Simulation summary

Calculations on orthorhombic Zr₅In₂Ge₂ [Cmce] with r2SCAN yield a resistivity–mean free path product along the worst axis of 75.0 ×10⁻¹⁶ Ω m².
With r2SCAN, we obtain for monoclinic La₈Au₂Zn [C2/m] a resistivity–mean free path product along the worst axis of 27.3 ×10⁻¹⁶ Ω m².
Calculations on tetragonal Y₂Rh₅SnSi₂ [P4/mbm] with r2SCAN yield a resistivity–mean free path product along the worst axis of 31.2 ×10⁻¹⁶ Ω m².
With r2SCAN, we obtain for monoclinic Ag₄Zn [C2/m] a resistivity–mean free path product along the worst axis of 10.2 ×10⁻¹⁶ Ω m².
Calculations on Sc2V4Co3C3 [C2/c] with r2SCAN yield a resistivity–mean free path product along the worst axis of 89.5 ×10⁻¹⁶ Ω m².
With r²SCAN+rVV10, we obtain for monoclinic CaAgSn₂Te₄ [P2/m] a resistivity–mean free path product along the worst axis of 59.0 ×10⁻¹⁶ Ω m².
Calculations on rhombohedral Sc₂AgAu₄Al [R3̄m] with r2SCAN yield a resistivity–mean free path product along the worst axis of 12.8 ×10⁻¹⁶ Ω m².
Calculations on orthorhombic Bi₃GeS₆ [Cmc2₁] with r²SCAN+rVV10 yield a resistivity–mean free path product along the worst axis of 55.3 ×10⁻¹⁶ Ω m².
Calculations on SrNi2Sn [P63/mmc] with r2SCAN yield a resistivity–mean free path product along the worst axis of 65.2 ×10⁻¹⁶ Ω m².
Calculations on monoclinic BaNi₂Sb₂ [P2₁/m] with r2SCAN yield a resistivity–mean free path product along the worst axis of 45.5 ×10⁻¹⁶ Ω m².
Calculations on Sr3Sn4Bi [I4/mcm] with r2SCAN yield a resistivity–mean free path product along the worst axis of 41.1 ×10⁻¹⁶ Ω m².
With r2SCAN, we obtain for monoclinic Ca₃ZnGa₃ [C2/m] a resistivity–mean free path product along the worst axis of 35.4 ×10⁻¹⁶ Ω m².
With r2SCAN, we obtain for W2RhPt2 [C2/m] a resistivity–mean free path product along the worst axis of 16.7 ×10⁻¹⁶ Ω m².
Calculations on Sr4GaAl [P4/mmm] with r2SCAN yield a resistivity–mean free path product along the worst axis of 81.5 ×10⁻¹⁶ Ω m² and a current spin polarisation P of 1 %.
Calculations on tetragonal Fe₂TiGe [P4/mmm] with r2SCAN yield a resistivity–mean free path product along the worst axis of 14.8 ×10⁻¹⁶ Ω m² and a current spin polarisation P of 43 %.
Calculations on NdCrAsO [P4/nmm] with r2SCAN yield a resistivity–mean free path product along the worst axis of 381 ×10⁻¹⁶ Ω m².